Q: What does r2SCAN meta-GGA give for the (111) facet of Fe5Ga3 in #42?
A: The surface energy is 1.55 J m-2.

Task: estimate the r2SCAN+rVV10 result for In3Se4 in C2/m.
Answer: magnetic moment 0.00 μB/atom

Task: estimate the r2SCAN+rVV10 result for Ba6Bi3O2 in I4/mmm.
Answer: ρ 6.16 g/cm^3, energy relative to the most stable decomposition products 63 meV/atom, cohesive energy per atom 4.18 eV/atom and electronic density of states at the Fermi level N(E_F) 0.54 per eV per atom

Q: What does an independent-particle absorption spectrum (r2SCAN+U, shifted to HSE06's gap) give for MgFe2Ti2Sn(PO4)6 in #146 (gap: HSE06, wavelength: 589, thickness: 500)?
A: The computed absorption onset offset E_onset − E_g is 0.05 eV, the refractive index at 589 nm is 1.94 and the birefringence at 589 nm is 0.081.

Task: estimate the r2SCAN meta-GGA result for NbCuSi in #62 (elements: metals).
Answer: lowest energy change on exchanging the positions of two dissimilar atoms 1.72 eV

Q: What does r2SCAN meta-GGA give for the (11-20) facet of AgMo6S8 in #148 (remark: on (11−20), C next to Mo, H to Mo and S)?
A: The energy barrier for dissociating gaseous CH4 on the surface (r²SCAN) is 1.217 eV, the dissociation barrier of adsorbed CH4 (r2SCAN) is 1.48 eV and the CH4 dissociation TS energy (r2SCAN) is 1.22 eV.

Q: What does r2SCAN+U give for cubic perovskite SrTiO3?
A: The B_0 is 189 GPa.
When it is measured, the bulk modulus is 172.03 GPa (perovskite, cubic, 298 K, isothermal, from single-crystal elastic constants, ultrasonic pulse).

Q: What does HSE06 hybrid DFT give for Ba13Nb14O42 in #2?
A: The volume is 13.7 Å^3/atom.

Q: What does r2SCAN meta-GGA give for the (221) facet of Pd5InAl2 in #65?
A: The vacuum work function is 4.72 eV.

Q: What does HSE06 hybrid DFT give for Al8SnGe7O28 in #1?
A: The enthalpy of formation is -2.33 eV/atom.

Q: What does r2SCAN meta-GGA give for Ca4PdO6 in #167?
A: The volume is 12.6 Å^3/atom.

Task: estimate the r2SCAN meta-GGA result for the (321) facet of A15 Ti3Au.
Answer: vacuum work function 3.63 eV